crystal	space group	system	method	result
monoclinic AgMnBr₃	C2/m, no. 12	neutral Ag vacancy defect (v_Ag), 30-atom cell	DFT-r2SCAN	net spin magnetisation per cell 29 μB; highest spin magnetic moment among all atomic sites 4.442 μB
monoclinic HfSn₂S₄Se₂	C2/m, no. 12	-	PET-OMat-S+D3(BJ) (machine-learned potential)	Hill shear modulus 21.47 GPa; polycrystalline Young's modulus (Hill) 54.13 GPa; Poisson's ratio νH in the Hill approximation 0.261